Na$_{3}$PS$_{4}$ [Pmn2$_{1}$] | MACE-MPA-0 (machine-learned potential) | energy of formation: -0.86 eV per atom